crystal & symmetry & system & method & computed band gap [eV] & observed \\
\hline
AgCo$_{2}$S$_{4}$ & Fd$\bar{3}$m, No. 227 & at p = 7.5 GPa & PBEsol+DMFT & 0.00 & - \\
Zn$_{2}$Mg$_{2}$S$_{3}$Se & Cmm2, No. 35 & - & HSE06 & 3.43 & - \\
thortveitite-type Sc$_{2}$Ge$_{2}$O$_{7}$ & - & - & BEEF-vdW & 4.26 & - \\
AlCo$_{2}$Ta$_{2}$P & I$\bar{4}$2d, No. 122 & - & HSE06 & 1.18 & - \\
TlCs$_{2}$PO$_{4}$ & Imm2, No. 44 & - & GW (G₀W₀@r2SCAN) & 5.46 & - \\
Al$_{5}$CuNi$_{2}$ & Imm2, No. 44 & - & AM05 & 0.00 & - \\
SnPb$_{3}$S$_{4}$ & Cmmm, No. 65 & - & HSE06 & 0.34 & - \\
TaW3S2Se6 & P-6m2 & - & HSE06+D3(BJ) & 0.00 & - \\
LuBr3 & P63/m & - & PBEsol & 3.16 & - \\
In$_{2}$Te$_{2}$ClBr & Cm, No. 8 & - & vdW-DF-cx & 1.40 & - \\
LiGaC4N4 & P-43m & - & PBEsol & 6.21 & - \\
Ru$_{3}$CoSc$_{4}$C$_{8}$ & I$\bar{4}$2m, No. 121 & - & vdW-DF3-opt1 & 0.00 & - \\
TaYMgBaO$_{6}$ & F$\bar{4}$3m, No. 216 & at the lattice parameters of BaMgLaTaO$_{6}$ & B1WC & 4.36 & - \\
SnO$_{2}$ & I$\bar{4}$2d, No. 122 & - & BEEF-vdW & 2.21 & SnO2 (tetragonal): band gap = 3.6 eV (bulk value) \\
ZnPd$_{2}$Ca$_{2}$ & Immm, No. 71 & sheared by +3.6% between the [010] and [100] axes & HSE06 & 0.00 & - \\
Pd3ZnO6 & Cmmm & -1.5% uniaxial strain along [010] & CAM-B3LYP & 3.99 & - \\
TiWSSe$_{2}$Te & P3m1, No. 156 & - & r2SCAN+rVV10 & 0.00 & - \\
HfAg$_{2}$Rb$_{2}$Te$_{4}$ & C2/m, No. 12 & ε$_{biax}$ = +2% in the (001) plane & HSE06 & 0.58 & - \\
ZnSnCl6 & P312 & - & HSE06 & 2.58 & - \\
CdSnSeTe & Amm2 & - & SCAN & 0.00 & - \\
RbAuF6 & R-3 & - & LDA & 2.40 & - \\
Bi$_{4}$Ca$_{4}$K$_{2}$RbCs & I4mm, No. 107 & - & mBJ & 1.85 & - \\
Ga$_{2}$CuHf & Cmcm, No. 63 & - & WC & 0.00 & - \\
VNbY$_{2}$O$_{8}$ & I$\bar{4}$m2, No. 119 & - & MS-B86bl & 3.79 & - \\
HfReIr2Co2Al2 & P-4m2 & - & SOGGA & 0.00 & - \\
Cu$_{7}$Pt$_{5}$ & Cmmm, No. 65 & - & HSE06 & 0.00 & - \\
Zn$_{3}$Pb$_{2}$STe$_{4}$ & R3m, No. 160 & - & LDA & 0.25 & - \\
AuAsS4 & C2/c & - & r2SCANh & 1.61 & - \\
CuH$_{2}$OCl & Pmma, No. 51 & - & r2SCAN & 1.16 & - \\
SrLi$_{2}$GeSe$_{4}$ & I$\bar{4}$2m, No. 121 & at p = 0.5 GPa & GAM & 1.50 & - \\
Co$_{4}$Ni$_{4}$Si$_{3}$Ge & Pm, No. 6 & at the lattice parameters of Pt$_{4}$Co$_{4}$Si$_{3}$Ge & PBEsol & 0.00 & - \\
Ti$_{5}$Ge$_{3}$O & P6$_{3}$/mcm, No. 193 & - & PBEsol & 0.00 & - \\